Relaxed structures from a DFT study of MoOBr adsorbed on Si-terminated Mo3Si(110) precovered with 8.9 O per nm²

They can include metastable forms and reference structures, such as a clean host or a free molecule. Learned potentials proposed many of the starting structures, and made any amorphous part.

A slab (BrMo49O13Si24), relaxed in rev-vdW-DF2 with the first 32 atoms held:
87
Lattice="11.9807 0 0 -3.9936 11.2955 0 0 0 22.5" pbc="T T F"
Si 5.99 0 6
Si 9.984 1.412 6
Si 1.997 2.824 6
Si 5.99 4.236 6
Si -1.997 5.648 6
Si 1.997 7.06 6
Si 5.99 8.472 6
Si -1.997 9.884 6
Mo 0.499 0.706 6.865
Mo 3.494 0.706 6.865
Mo -0.499 3.53 6.865
Mo 8.486 3.53 6.865
Mo 4.493 6.354 6.865
Mo 7.488 6.354 6.865
Mo 0.499 9.178 6.865
Mo 3.494 9.178 6.865
Mo 7.987 0.706 7.729
Mo 5.99 2.118 7.729
Mo 3.994 3.53 7.729
Mo 1.997 4.942 7.729
Mo 0 6.354 7.729
Mo -1.997 7.766 7.729
Mo 7.987 9.178 7.729
Mo 5.99 10.589 7.729
Mo 1.498 2.118 8.594
Mo 10.483 2.118 8.594
Mo 6.489 4.942 8.594
Mo 9.485 4.942 8.594
Mo 2.496 7.766 8.594
Mo 5.491 7.766 8.594
Mo -1.498 10.589 8.594
Mo 1.498 10.589 8.594
Si 7.988 2.829 9.448
Si 3.994 5.642 9.443
Si 8.006 7.059 9.413
Si 11.974 0.003 9.47
Si 4.01 1.414 9.481
Si -0.004 4.257 9.454
Si 0.031 8.487 9.491
Si 3.988 9.895 9.458
Mo 6.542 0.752 10.334
Mo 2.543 3.521 10.324
Mo -1.439 6.408 10.319
Mo -2.489 9.121 10.334
Mo 6.568 9.193 10.31
Mo 9.455 0.638 10.376
Mo 5.499 3.501 10.357
Mo 1.53 6.288 10.383
Mo -0.101 2.184 11.144
Mo 9.866 3.574 11.137
Mo 5.949 6.397 11.08
Mo 4.012 7.85 11.123
Mo 1.916 0.762 11.177
Mo 7.913 5.052 11.167
Mo 1.977 9.197 11.247
Mo -0.05 10.677 11.198
Mo 0.386 4.857 12.038
Mo 7.455 2.265 12.143
Mo 3.555 4.882 12.146
Mo 8.434 7.768 12.127
Mo 7.487 10.635 12.101
Mo 4.52 2.168 12.198
Mo -0.49 7.764 12.179
Mo 4.608 10.563 12.242
Si 1.985 2.734 12.738
Si -1.918 5.588 12.721
Si 6.022 8.49 12.749
Si -1.92 9.878 12.732
Si 2.085 11.211 12.73
Si 10.095 1.492 12.757
Si 2.229 7.021 12.768
Si 6.003 4.451 12.873
O 9.214 2.8 13.234
O 0.467 3.118 13.248
O 8.544 5.935 13.222
O -2.771 11.19 13.244
O 4.574 0.311 13.265
O 1.275 8.277 13.252
O 10.108 0.1 13.64
O 7.395 0.463 13.565
O 6.053 2.912 13.584
O 3.284 3.239 13.621
O -0.581 6.064 13.589
O -2.02 8.477 13.606
Mo 5.03 6.501 13.774
O 3.062 6.163 13.945
Br 6.202 6.578 15.87

A slab (BrMo49O13Si24), relaxed in rev-vdW-DF2 with the first 32 atoms held:
87
Lattice="11.9807 0 0 -3.9936 11.2955 0 0 0 22.5" pbc="T T F"
Si 5.99 0 6
Si 9.984 1.412 6
Si 1.997 2.824 6
Si 5.99 4.236 6
Si -1.997 5.648 6
Si 1.997 7.06 6
Si 5.99 8.472 6
Si -1.997 9.884 6
Mo 0.499 0.706 6.865
Mo 3.494 0.706 6.865
Mo -0.499 3.53 6.865
Mo 8.486 3.53 6.865
Mo 4.493 6.354 6.865
Mo 7.488 6.354 6.865
Mo 0.499 9.178 6.865
Mo 3.494 9.178 6.865
Mo 7.987 0.706 7.729
Mo 5.99 2.118 7.729
Mo 3.994 3.53 7.729
Mo 1.997 4.942 7.729
Mo 0 6.354 7.729
Mo -1.997 7.766 7.729
Mo 7.987 9.178 7.729
Mo 5.99 10.589 7.729
Mo 1.498 2.118 8.594
Mo 10.483 2.118 8.594
Mo 6.489 4.942 8.594
Mo 9.485 4.942 8.594
Mo 2.496 7.766 8.594
Mo 5.491 7.766 8.594
Mo -1.498 10.589 8.594
Mo 1.498 10.589 8.594
Si 4.006 1.41 9.447
Si 3.979 5.634 9.448
Si 8.014 2.846 9.478
Si -0.004 4.235 9.48
Si 8.006 7.069 9.46
Si 0.001 8.487 9.469
Si 3.985 9.878 9.458
Si 7.984 11.283 9.457
Mo 9.47 0.623 10.335
Mo 6.544 0.756 10.303
Mo 5.496 3.465 10.299
Mo 2.564 3.552 10.341
Mo -1.449 6.407 10.336
Mo -2.51 9.151 10.35
Mo 6.548 9.193 10.291
Mo 1.468 6.281 10.375
Mo 1.913 0.762 11.127
Mo -0.089 2.138 11.141
Mo 5.912 6.372 11.118
Mo 3.925 7.796 11.146
Mo 7.936 5.037 11.171
Mo 1.9 9.222 11.167
Mo -0.081 10.708 11.196
Mo 9.93 3.525 11.255
Mo 7.47 2.222 12.13
Mo 3.558 4.942 12.136
Mo 4.505 10.58 12.118
Mo 4.472 2.177 12.169
Mo 0.567 4.925 12.228
Mo 8.419 7.819 12.186
Mo -0.543 7.914 12.151
Mo 7.455 10.591 12.204
Si 5.994 4.371 12.709
Si -1.925 5.612 12.713
Si 5.821 8.405 12.684
Si 2.062 11.254 12.674
Si 1.915 2.821 12.817
Si 2.173 7.15 12.773
Si -2.064 10.038 12.807
O 4.562 0.31 13.235
O 9.197 2.716 13.213
O 1.208 8.409 13.238
Si 10.426 1.602 13.26
O 8.544 5.959 13.254
O 9.896 0.011 13.454
O 7.374 0.48 13.518
O 3.374 3.326 13.533
O 6.044 2.919 13.558
O 2.121 5.71 13.59
O -0.603 6.134 13.561
O -2.005 8.527 13.566
O 7.163 8.835 13.591
Mo 0.973 0.882 13.859
O 11.385 1.682 14.617
Br 2.469 0.338 15.676

A slab (BrMo49O13Si24), relaxed in rev-vdW-DF2 with the first 32 atoms held:
87
Lattice="11.9807 0 0 -3.9936 11.2955 0 0 0 22.5" pbc="T T F"
Si 5.99 0 6
Si 9.984 1.412 6
Si 1.997 2.824 6
Si 5.99 4.236 6
Si -1.997 5.648 6
Si 1.997 7.06 6
Si 5.99 8.472 6
Si -1.997 9.884 6
Mo 0.499 0.706 6.865
Mo 3.494 0.706 6.865
Mo -0.499 3.53 6.865
Mo 8.486 3.53 6.865
Mo 4.493 6.354 6.865
Mo 7.488 6.354 6.865
Mo 0.499 9.178 6.865
Mo 3.494 9.178 6.865
Mo 7.987 0.706 7.729
Mo 5.99 2.118 7.729
Mo 3.994 3.53 7.729
Mo 1.997 4.942 7.729
Mo 0 6.354 7.729
Mo -1.997 7.766 7.729
Mo 7.987 9.178 7.729
Mo 5.99 10.589 7.729
Mo 1.498 2.118 8.594
Mo 10.483 2.118 8.594
Mo 6.489 4.942 8.594
Mo 9.485 4.942 8.594
Mo 2.496 7.766 8.594
Mo 5.491 7.766 8.594
Mo -1.498 10.589 8.594
Mo 1.498 10.589 8.594
Si 4.014 1.421 9.431
Si -0.001 4.236 9.448
Si 7.973 11.267 9.413
Si 7.985 2.821 9.479
Si 3.99 5.665 9.473
Si 7.976 7.063 9.453
Si 0.029 8.467 9.452
Si 3.979 9.885 9.472
Mo 9.468 0.634 10.332
Mo 2.551 3.552 10.298
Mo -1.414 6.39 10.329
Mo -2.5 9.089 10.328
Mo 6.535 0.738 10.377
Mo 5.504 3.511 10.363
Mo 1.471 6.289 10.367
Mo 6.562 9.203 10.359
Mo 1.908 0.696 11.06
Mo -0.036 2.121 11.076
Mo 7.972 5.055 11.109
Mo -0.108 10.614 11.119
Mo 9.932 3.547 11.17
Mo 5.907 6.365 11.2
Mo 3.918 7.88 11.172
Mo 1.866 9.269 11.255
Mo 4.338 2.013 11.996
Mo 3.499 5.004 12.053
Mo 7.575 2.212 12.184
Mo 0.611 4.865 12.219
Mo 8.481 7.716 12.162
Mo -0.518 7.824 12.166
Mo 7.552 10.51 12.2
Mo 4.424 10.608 12.156
Si 1.923 2.719 12.723
Si -1.919 5.508 12.709
Si 6.005 8.351 12.738
Si 10.27 1.437 12.761
Si 5.851 4.066 12.841
Si 2.112 7.064 12.759
Si -1.998 9.937 12.8
Si 5.879 0.072 12.855
O 9.344 2.711 13.228
O 5.29 5.585 13.179
O 8.533 5.849 13.208
O 4.49 8.753 13.24
O 1.24 8.352 13.284
O 10.066 -0.001 13.554
O 7.356 0.441 13.555
O 2.099 5.655 13.628
O -0.611 6.021 13.573
O -1.969 8.414 13.553
O 7.309 8.845 13.623
Mo 2.817 0.683 13.758
O 6.778 3.202 13.828
O 4.787 0.856 13.891
Br 1.545 0.756 15.809

A slab (BrMo49O13Si24), relaxed in rev-vdW-DF2 with the first 32 atoms held:
87
Lattice="11.9807 0 0 -3.9936 11.2955 0 0 0 22.5" pbc="T T F"
Si 5.99 0 6
Si 9.984 1.412 6
Si 1.997 2.824 6
Si 5.99 4.236 6
Si -1.997 5.648 6
Si 1.997 7.06 6
Si 5.99 8.472 6
Si -1.997 9.884 6
Mo 0.499 0.706 6.865
Mo 3.494 0.706 6.865
Mo -0.499 3.53 6.865
Mo 8.486 3.53 6.865
Mo 4.493 6.354 6.865
Mo 7.488 6.354 6.865
Mo 0.499 9.178 6.865
Mo 3.494 9.178 6.865
Mo 7.987 0.706 7.729
Mo 5.99 2.118 7.729
Mo 3.994 3.53 7.729
Mo 1.997 4.942 7.729
Mo 0 6.354 7.729
Mo -1.997 7.766 7.729
Mo 7.987 9.178 7.729
Mo 5.99 10.589 7.729
Mo 1.498 2.118 8.594
Mo 10.483 2.118 8.594
Mo 6.489 4.942 8.594
Mo 9.485 4.942 8.594
Mo 2.496 7.766 8.594
Mo 5.491 7.766 8.594
Mo -1.498 10.589 8.594
Mo 1.498 10.589 8.594
Si -0.01 4.249 9.442
Si 8.01 7.078 9.424
Si 0 -0.001 9.467
Si 4.005 1.42 9.482
Si 7.996 2.813 9.451
Si 4.007 5.644 9.454
Si 0.03 8.48 9.489
Si 3.992 9.898 9.464
Mo 6.546 0.75 10.329
Mo 2.526 3.533 10.312
Mo -1.447 6.401 10.281
Mo 6.558 9.201 10.335
Mo 9.472 0.636 10.367
Mo 5.491 3.505 10.353
Mo 1.513 6.277 10.396
Mo -2.485 9.121 10.361
Mo -0.121 2.191 11.14
Mo 7.921 5.042 11.125
Mo 3.992 7.828 11.101
Mo 1.899 0.767 11.162
Mo 9.852 3.593 11.155
Mo 5.985 6.446 11.152
Mo 1.977 9.207 11.225
Mo -0.044 10.681 11.178
Mo 7.449 2.252 12.144
Mo 0.269 4.896 12.053
Mo 3.544 4.881 12.123
Mo 7.519 10.666 12.127
Mo 4.503 2.17 12.182
Mo -0.492 7.731 12.157
Mo 8.523 7.808 12.2
Mo 4.579 10.563 12.234
Si 10.075 1.464 12.748
Si 1.945 2.769 12.715
Si 9.816 5.69 12.732
Si 2.069 11.218 12.723
Si 2.227 7.051 12.758
Si -1.815 9.938 12.758
Si 6.03 4.476 12.868
Si 5.904 8.48 12.864
O 0.426 3.137 13.242
O 1.264 8.298 13.24
O -2.721 11.22 13.245
O 4.559 0.314 13.261
O 9.206 2.758 13.256
O -0.703 6.008 13.548
O 7.411 8.992 13.491
O 10.084 0.065 13.626
O 7.375 0.458 13.569
O 6.052 2.932 13.568
O 3.264 3.227 13.597
O -1.896 8.53 13.619
Mo 4.93 6.452 13.788
O 2.943 6.105 13.934
Br 6.251 6.589 15.801

A slab (BrMo49O13Si24), relaxed in rev-vdW-DF2 with the first 32 atoms held:
87
Lattice="11.9807 0 0 -3.9936 11.2955 0 0 0 22.5" pbc="T T F"
Si 5.99 0 6
Si 9.984 1.412 6
Si 1.997 2.824 6
Si 5.99 4.236 6
Si -1.997 5.648 6
Si 1.997 7.06 6
Si 5.99 8.472 6
Si -1.997 9.884 6
Mo 0.499 0.706 6.865
Mo 3.494 0.706 6.865
Mo -0.499 3.53 6.865
Mo 8.486 3.53 6.865
Mo 4.493 6.354 6.865
Mo 7.488 6.354 6.865
Mo 0.499 9.178 6.865
Mo 3.494 9.178 6.865
Mo 7.987 0.706 7.729
Mo 5.99 2.118 7.729
Mo 3.994 3.53 7.729
Mo 1.997 4.942 7.729
Mo 0 6.354 7.729
Mo -1.997 7.766 7.729
Mo 7.987 9.178 7.729
Mo 5.99 10.589 7.729
Mo 1.498 2.118 8.594
Mo 10.483 2.118 8.594
Mo 6.489 4.942 8.594
Mo 9.485 4.942 8.594
Mo 2.496 7.766 8.594
Mo 5.491 7.766 8.594
Mo -1.498 10.589 8.594
Mo 1.498 10.589 8.594
Si 4.008 1.405 9.426
Si 0.015 8.451 9.448
Si 7.979 11.276 9.45
Si 7.993 2.824 9.489
Si -0.001 4.223 9.465
Si 3.983 5.661 9.47
Si 7.986 7.064 9.477
Si 3.988 9.882 9.469
Mo 9.468 0.647 10.33
Mo 6.529 0.733 10.345
Mo 2.571 3.53 10.296
Mo 5.505 3.501 10.307
Mo -1.438 6.377 10.331
Mo -2.488 9.116 10.338
Mo 1.474 6.271 10.365
Mo 6.56 9.212 10.369
Mo 1.924 0.745 11.084
Mo -0.103 10.634 11.112
Mo -0.021 2.138 11.158
Mo 9.927 3.553 11.198
Mo 7.93 5.025 11.183
Mo 5.894 6.42 11.174
Mo 3.904 7.877 11.166
Mo 1.854 9.237 11.199
Mo 4.47 2.052 12.097
Mo 3.469 4.953 12.08
Mo -0.544 7.834 12.15
Mo 4.372 10.611 12.146
Mo 7.454 2.098 12.194
Mo 0.608 4.879 12.226
Mo 8.49 7.763 12.167
Mo 7.548 10.523 12.213
Si 6.046 4.246 12.716
Si -1.919 5.52 12.727
Si 10.195 1.452 12.779
Si 1.942 2.755 12.815
Si 2.114 7.075 12.751
Si 5.982 8.356 12.754
Si 1.806 11.272 12.802
Si -1.982 10.034 12.869
O 5.181 5.545 13.231
O 8.551 5.909 13.247
O 1.217 8.356 13.242
O 4.466 8.779 13.242
O 9.21 2.68 13.267
O -1.971 8.473 13.545
O 6.032 11.289 13.543
O 7.241 0.414 13.566
O 5.98 2.868 13.614
O 2.096 5.679 13.635
O -0.605 6.052 13.573
O 7.293 8.852 13.629
Mo 3.229 0.637 13.783
O 2.032 1.981 14.347
Br 0.645 10.688 15.381
